| crystal | symmetry | system | theory | remark | result |
|---|---|---|---|---|---|
| Si(100)-(2×1):H with one H bonded to each Si of every dimer | - | band of the rock of CH3 bonded to C (mixed with the symmetric Mo-N stretch of N bonded to C and Mo; the highest in wavenumber of 5 such; one mode per cell) at the reacting site after the step Si-H* + Mo(NtBu)2(NMe2)2 → Si-Mo(NtBu)2(NMe2)* + HNMe2, cell area 1.2 nm² | rev-vdW-DF2 | the product may have lower forms | harmonic wavenumber 1128 cm-1 |
| gas-phase dissociative electron attachment e⁻ + TeMe(NiPr2) → Te(NiPr2) + CH3⁻ | - | - | ωB97M-V//ωB97X-D3(BJ) | not checked against measurements | thermochemical threshold energy at 0 K 2.00 eV |
| acidic Ge–Si hydrolysis (cluster: Ge(SiH3)2(OH)-SiH3, model for: SiGe, etchant: aq. H3O⁺) | - | cluster + 3 explicit waters, 1 mol dm⁻³ etchant, competing non-lowest path, dissociative | LC-ωPBE-D3(BJ)/SMD//B3LYP-D4 | this method missed its lab check; rough, as a constrained structure stands in for a saddle; probably too high, as the hydronium must stay beside the bond; ωB97M-V's barriers for Ge and SiGe are far above those from measured etch rates | Gibbs energy barrier at 25 °C (largest rise from the reactants or any minimum reached first) 201.3 kJ/mol |
| FeSi2 | P4/mmm | antisite disorder, long-range order parameter 0.74, where 1 is ordered and 0 random, begun with parallel moments, atoms at rest, averaged over directions, two spin channels in parallel | PBEsol + Kubo-Greenwood | not checked against measurements; spin mixing could raise it; the true value may be far higher, owing to localization; the host has few or slow carriers, so it may be off severalfold; not fully relaxed | residual resistivity 339 μΩ cm |
| monoclinic ZrO2 | No. 14 | zirconium-site calcium adjacent to zirconium-site titanium, charge -2, atom: O with 1 Ti at 1.79 Å, 1 Zr at 2.16 Å and 1 Ca at 2.31 Å, 1.8 Å from the defect | r2SCAN ΔSCF | such values missed their lab check | core-level O 1s binding-energy shift (relative to the same site in the perfect crystal) -0.40 eV; core-level O 1s binding-energy shift (relative to the mean over O's sites in the perfect crystal) -0.62 eV; initial-state part of the O 1s shift (relative to the same site in the perfect crystal) -0.19 eV; final-state (screening) part of the O 1s shift (relative to the same site in the perfect crystal) -0.21 eV |
| pristine Ir(111) slab | - | band of the up-and-down vibration of H bonded to three Ir (one mode per cell) at the reacting site before the step F* + H* → HF (earlier: HF dissociates at a bond to H), cell area 1.0 nm² | rev-vdW-DF2 | such values missed their lab check in r2SCAN+rVV10 | harmonic wavenumber 1139 cm-1 |
| Br in place of one Si atom 0.3 Å below the Si-terminated C49-TiSi2(021) surface | - | axes a < c < b, Br relaxes off the site | rev-vdW-DF2 | this method missed its lab check on pure metals; the real surface would probably be partly covered by its own adatoms | substitution energy (Br taken from gaseous HBr minus ½ H2, Si returned to solid Si) -1.02 eV; segregation energy (from the like site 5.1 Å deep, negative if this site is favored) -3.60 eV |
| InGaZnO4 in the amorphous phase | - | In atom (bonded to 6 O; 3.78 Å from the defect) at an O vacancy holding one H (charge -1; as H on metal; the missing O was bonded to 2 Ga and 1 Zn; nearest metals Ga at 1.5 Å, Ga at 1.5 Å, Zn at 2.0 Å, Zn at 3.8 Å and In at 3.8 Å) | DFT (r2SCAN) | not checked against measurements; a learned potential made the glass; metals trap two of the electrons, and in HSE06 such forms are almost never as stable as charge +1; without the cell's charged background, about 0.2 eV higher per unit of positive charge; with the core hole its sign may differ | initial-state In 1s binding-energy shift (relative to its element's mean in the defect-free film) -0.18 eV; initial-state In 1s binding-energy shift (relative to the same atom without the defect) -0.01 eV |
| wurtzite GaN with Be on 4.17% of the cation sites and Ge on 4.17% of the cation sites | - | stress-free, one quasi-random Ga44Be2Ge2N48 cell, single domain | DFT (LDA) | not checked against measurements | piezoelectric constant e33 0.77 C/m²; piezoelectric constant e31 -0.45 C/m²; piezoelectric constant e15 -0.30 C/m²; piezoelectric constant e31,f of a clamped film -0.63 C/m² |
| reconstructed amorphous Al2O3 with OH | - | recoil ejection of H2O from the surface, 1.11 nm² cell, 0 K, initial velocity along the outward normal given to the whole H2O unit, which is anchored by 1 O-Al bond and whose O sits 1.98 Å below the top atom | r2SCAN molecular dynamics | not checked against measurements; a learned potential made the glass | outward kinetic energy left to the H2O once it has escaped (estimated after a recoil of 2.029 eV) 0.06 eV; outward kinetic energy left to the H2O once it has escaped (estimated after a recoil of 2.141 eV) 0.14 eV; outward kinetic energy left to the H2O once it has escaped (estimated after a recoil of 2.407 eV) 0.37 eV; outward kinetic energy left to the H2O once it has escaped (estimated after a recoil of 2.897 eV) 0.76 eV |
| cubic Y2O3 | No. 206 | oxygen-site nitrogen, total magnetic moment 2 μB for q = +3 and 1 μB for q = +2 | HISS | it has rearranged away from the named sites; one charge is never the lowest (negative U); the host also self-traps holes; such values missed their lab check | vertical emission energy if radiative (hole capture at charge +2) 0.23 eV; vertical photoionization energy (hole release from charge +3) 3.11 eV |
| 4H-SiC | - | silicon-site magnesium adjacent to silicon-site titanium, kk configuration on Si sites, total magnetic moment 1 μ_B for q = -1 and 0 μ_B for q = -2 | HSE06 + one-dimensional multiphonon theory | from an extrapolated curve; other routes probably dominate; such values missed their lab check badly, and real capture can be far faster | direct multiphonon capture cross-section at 300 K (hole capture at charge -2) 6.4e-16 cm²; direct multiphonon capture cross-section at 150 K (hole capture at charge -2) 9.9e-16 cm²; direct multiphonon capture cross-section at 450 K (hole capture at charge -2) 6.8e-16 cm²; direct multiphonon capture coefficient at 300 K (hole capture at charge -2) 5.8e-09 cm³/s; activation energy of the capture cross-section near 300 K (hole capture at charge -2) -0.01 eV |
| substitutional zinc (Zn_Hf) near the interface in an amorphous HfO2-on-InGa3Zn2O8 stack, both layers amorphous | - | a-HfO2 side, 5.6 Å from interface 2, site with 7 O nearest neighbors | hybrid DFT (HSE06) | one site in one model; a metastable level; includes a wider rearrangement of the stack; involves a charge at which the stack's own anions bond to each other; not converged with the cell's size; this method missed its lab check | transition level above valence band of amorphous InGa3Zn2O8 (0/-1) 1.57 eV; transition level below conduction band of amorphous InGa3Zn2O8 (0/-1) 1.30 eV; transition level above valence band of amorphous HfO2 (0/-1) 1.46 eV; transition level below conduction band of amorphous HfO2 (0/-1) 4.09 eV |
| Mo(110)/a-Al2O3/Mo(110) MIM structure with 6.2 added oxygen atoms per nm² | - | O atom (bonded to 1 B at 1.37 Å and 1 Al at 1.77 Å with an angle of 119°; bonded to the added B; 2.5 Å into the amorphous Al2O3 from the electrode's outer plane) at interstitial B (1.2 Å outside the electrode's outer plane) in a stack | LAK ΔSCF on r2SCAN geometries | atoms' shifts narrowly missed their lab check; one small model of the interface; the stack has a lower, rebuilt form; includes a wider rearrangement of the stack; atoms move off their sites; the shift's zero is unsure by a few tenths of an eV | core-level O 1s binding-energy shift (relative to the mean line 3 to 5.5 Å from the metal in the amorphous Al2O3 without the defect) -0.65 eV |
| reaction HiPr-amd* → iPr-amd* + H* on Al-terminated NiAl(100) | - | HiPr-amd: N,N'-diisopropylacetamidine, iPr-amd: N,N'-diisopropylacetamidinate | harmonic transition-state theory on rev-vdW-DF2 | this method missed its lab check on barriers | log10 of the forward rate constant in s⁻¹ (200 °C) 5.2; log10 of the forward rate constant in s⁻¹ (300 °C) 6.7; log10 of the forward rate constant in s⁻¹ (400 °C) 7.8; log10 of the backward rate constant in s⁻¹ (300 °C, per site at unit coverages) -0.3; log10 of the reaction probability per collision from the gas (300 °C) 0.0 |
| non-polar orthorhombic (Pbcn) HfO2 with Se on 1.56% of the anion sites | - | unstrained Hf32O63Se supercell | r2SCAN+rVV10 | not checked against measurements | energy relative to the polar Pca21 phase 40.6 meV per formula unit |
| HfO2 | Pca21 | polar orthorhombic structure, axes b < c < a, in shear on (110) along [001], other stresses relaxed | DFT (r2SCAN) | - | true shear stress (at 1.4% shear strain) 1.38 GPa; true shear stress (at 3.5% shear strain) 3.41 GPa; true shear stress (at 5.2% shear strain) 5.00 GPa; true shear stress (at 6.1% shear strain) 5.72 GPa; true shear stress (at 7% shear strain) 6.38 GPa; true shear stress (at 8.8% shear strain) 7.24 GPa |
| bare GaAs(110) | - | etch step (*AsCl)(*Cl)GaCl2 → the surface without it + GaCl3(g) (GaCl3 leaving; once the site has reacted with 3 Cl2), 1.35 nm² cell | RPBE//r2SCAN+rVV10 | not checked against measurements | reaction energy (to the separated products) -0.15 eV |
| rutile TiO2 | No. 136 | titanium-site iridium, charge +2, spin 3/2, about D2h symmetry, nucleus: O with 3 Ti at 1.93 to 2.00 Å, 3.5 Å from the atom with the most spin, mean of 4 alike | DD-PBE0 on HSE06 geometries | the sign means little, as η is near 1 | quadrupole coupling eQVzz/h of ¹⁷O 1.27 MHz |
| ZB AlN containing 25% magnesium and 25% germanium (cation basis) | - | σ = 0, single SQS configuration, Al24Mg12Ge12N48 | HSE06 on r2SCAN+rVV10 geometries | not checked against measurements | highest filled level relative to the wurtzite phase's (aligned at the anions) -0.07 eV; lowest empty level relative to the wurtzite phase's (aligned at the anions) -0.04 eV |
| ZrO2/SiO2/(001) Si heterostructure | - | Si dangling bond (backed by two Si and one O) (charge 0; spin moment 1 μB; 0.5 Å into the Si from the Si/SiO2 interface at the channel's lower face; nearest its centre are Si at 0.0 Å, O at 1.6 Å and Si at 2.3 Å) in a stack | PBEsol on HSE06 geometries | atoms' shifts narrowly missed their lab check; one small model of the interface | initial-state Si 2p binding-energy shift caused by the defect (one atom 3.8 Å from the defect's centre) 0.00 eV; initial-state Si 2p binding-energy shift caused by the defect (mean over 2 atoms 3.9 Å from the defect's centre) 0.00 eV; initial-state Si 2p binding-energy shift caused by the defect (one atom 4.1 Å from the defect's centre) 0.00 eV; initial-state O 1s binding-energy shift caused by the defect (mean over 3 atoms 4.2 Å from the defect's centre) 0.00 eV; initial-state Si 2p binding-energy shift caused by the defect (one atom 4.2 Å from the defect's centre) 0.01 eV; initial-state Si 2p binding-energy shift caused by the defect (mean over 2 atoms 4.3 Å from the defect's centre) 0.01 eV |
| migration of molybdenum in the plane of the coincidence interface between Rh(111) and the N-terminated (111) face of TiN | - | surface cell ratio 16:13, misorientation 13.9°, ε1 = -0.4% and ε2 = -0.4% in TiN | DFT-PBEsol | the same calculation in r2SCAN missed its lab check; an idealized interface | activation energy including any defect formation (along [-101]) 3.33 eV; activation energy including any defect formation (along [1-21]) 3.33 eV; activation energy in the easiest direction minus the bulk's -0.90 eV; activation energy in the easiest direction minus the bulk's, plus the segregation energy -1.61 eV |
| the reactant complex of the gas-phase insertion CuI + SiCl2 → Cu(SiCl2I) | - | singlet | PW6B95-D3(BJ)//ωB97X-D3(BJ) | not checked against measurements | enthalpy at 298 K relative to the separated reactants -131.1 kJ/mol |
| amorphous In-Ga-O with In:Ga = 1:5 | - | O atom (neighbours Ga at 1.88 Å (which has 4 O), Ga at 1.91 Å (5 O), Ga at 2.07 Å (5 O)), defect-free quenched configuration #3, spectral broadening 1 eV, measured ZnO peak used as the energy calibration standard | r2SCAN with half a core hole | not checked against measurements; a learned potential made the glass | peak cross-section of the O K-edge absorption (1st of 3 peaks) 1.34 Mb; peak cross-section of the O K-edge absorption (2nd of 3 peaks) 1.01 Mb; peak cross-section of the O K-edge absorption (3rd of 3 peaks) 0.50 Mb |